DFT results

With r2SCAN meta-GGA, we obtain for Zr2WAl3 (R-3m) a bulk modulus of 146 GPa.

With r2SCAN meta-GGA, we obtain for Ba3MgGe2O8 (P-3) a bulk modulus of 91 GPa.